(112) CaMgAl3 surface [I-4m2] by r²SCAN -> r²SCAN adsorption energy of O -2.317 eV
TaW4Mo4 [I4/mmm] by r²SCAN (remark: −2.22 eV on another face) -> r²SCAN adsorption energy of O -2.50 eV